Compound  Symmetry  Theory  Remark  Mixing energy relative to Ba2Cu2O3 and Sr2Cu2O3 in the C2/m structure [meV/atom]
BaSrCu2O3  P-1  optB88-vdW  doubtful: it includes the strain energy of another functional's geometry  11.86
Ba3SrCu4O6  P1  PBEsol  -  2.777